Simulation summary

Within DFT-PBEsol, the band of the umbrella of CH3 bonded to N (2 modes per cell) at the reacting site after the step O-Hf(C5H5)(NMe2)2* → O-HfH(C5H5)(NMe2)* + MeN=CH2 (earlier: HfCp(NMe2)3 binds at O-H and loses NMe2 as HNMe2) on α-cristobalite SiO2(101) surface with 4.9 single silanol groups per nm² (1.6 nm² per periodic cell) (remark: not checked against measurements; the product may have lower forms) is found to have an infrared intensity (per cell, field normal to the surface) of 1.6 km/mol.
The band of the antisymmetric deformation of CH3 bonded to N (8 modes per cell) at the reacting site after the step N-H* + HfCp(NMe2)3 → N-Hf(C5H5)(NMe2)2* + HNMe2 on (0001)-oriented β-Si3N4 with 6.0 NH2 and 6.0 NH surface species per nm² (1.5 nm² per periodic cell) was studied in DFT-PBEsol (remark: not checked against measurements; the product may have lower forms), where its infrared intensity (per cell, field normal to the surface) equals 35 km/mol.
The band of the Si-H stretch of SiH bonded to three Si (one mode per cell) at the reacting site before the step SiH2Cl2(g) → SiHCl2* + H* (at two bonded surface atoms (bare Ge and bare Ge)) on otherwise hydrogen-covered silicon (110) face (1.3 nm² per periodic cell) was studied in DFT-PBEsol (remark: not checked against measurements; rough, from few k-points), where its infrared intensity (per cell, summed over both in-plane directions) equals 48 km/mol.
Within DFT-PBEsol, the band of the O-H stretch of hydrogen-bonded OH bonded to two Hf (2 modes per cell) at the reacting site before the step O-H* + WF6 → O-WF5* + HF on hydroxylated monoclinic HfO2(-111) with terminal and bridging OH densities of 2.3 and 2.3 nm⁻² respectively (1.3 nm² per periodic cell) (remark: not checked against measurements; rough, from few k-points) is found to have an infrared intensity (per cell, summed over both in-plane directions) of 5000 km/mol.
The band of the Mo-O stretch of OH bonded to Mo and Zn (mixed with the skeletal bend at Zn bonded to four O; bend of OH bonded to three Zn; one mode per cell) at the reacting site after the step O-H* + MoO2Cl2 → O-MoO2Cl* + HCl on hydroxylated wurtzite ZnO(0001) (5.6 bridging OH/nm²) (1.1 nm² per periodic cell) was studied in DFT-PBEsol (remark: not checked against measurements; the slab has an unscreened polarization field; the product may have lower forms), where its infrared intensity (per cell, field normal to the surface) equals 0.0 km/mol.
Within r²SCAN+rVV10, the band of the symmetric Mo-F stretch of F bonded to Mo (mixed with the bend of OH bonded to two Al; one mode per cell) at the reacting site after the step O-MoF5* + H2O → O-MoF4(OH)* + HF (earlier: MoF6 binds at O-H and loses F as HF) on hydroxylated (0001) surface of α-Al2O3 at a bridging OH coverage of 15.3 nm⁻² (1.4 nm² per periodic cell) (remark: not checked against measurements; the product may have lower forms; less sure, as it couples to atoms that were held) is found to have an infrared intensity (per cell, field normal to the surface) of 37 km/mol.
Within DFT-PBEsol, the band of the O-H stretch of hydrogen-bonded OH bonded to Ge (one mode per cell) at the reacting site after the step O-H* + Hf(NMe2)4 → O-Hf(NMe2)3* + HNMe2 on Ge(100)-(2×1), with one OH and one H on each dimer, and every OH on the same side of the row (1.3 nm² cell) (remark: not checked against measurements; the product may have lower forms; rough, from few k-points) is found to have an infrared intensity (per cell, summed over both in-plane directions) of 1400 km/mol.
Within rev-vdW-DF2, the band of the symmetric C-H stretch of CH3 bonded to Al and Si (one mode per cell) at the reacting site after the step SiMe3(NMe2) → SiMe3* + NMe2* on bare AlN(10-10) (0.9 nm² per periodic cell) (remark: not checked against measurements; the product may have lower forms) is found to have an infrared intensity (per cell, field normal to the surface) of 2.3 km/mol.
Within rev-vdW-DF2, the band of the Si-H stretch of SiH bonded to three C (one mode per cell) at the reacting site before the step SiH2(g) + H* → SiH3* (at a surface Si atom at a step's edge; with very narrow terraces) on H-terminated 4H-SiC(000-1) with bilayer steps (2.6 nm² per periodic cell) (remark: not checked against measurements) is found to have an infrared intensity (per cell, field normal to the surface) of 5.6 km/mol.
Within r²SCAN+rVV10, the band of the bend of OH bonded to two In (one mode per cell) at the reacting site before the step O-H* + MoO2Cl2 → O-MoO2Cl* + HCl on hydroxylated bixbyite-type In2O3(111) (3.4 bridging OH nm⁻²) (1.8 nm² per periodic cell) (remark: not checked against measurements) is found to have an infrared intensity (per cell, field normal to the surface) of 0.2 km/mol.